Simulation summary

| formula | space group | functional | elastic constant C46 [GPa] |
|---|---|---|---|
| monoclinic YWN3 | P2_1/m | DFT (r2SCAN) | 22.7 |